Formula, Space group, Case, Theory, Result
Ga4AlAs5, Cm, "(010) surface, 6.1 Å film", PBE, surface formation energy 0.63 J/m2
(100)-oriented ordered Ga0.5Al0.5P surface, P-4m2, film 13.6 angstroms in thickness, PBEsol, ionization energy 5.46 eV